1. Ti2C (space group Fd-3m): PBEsol cell volume per atom 13 Å^3/atom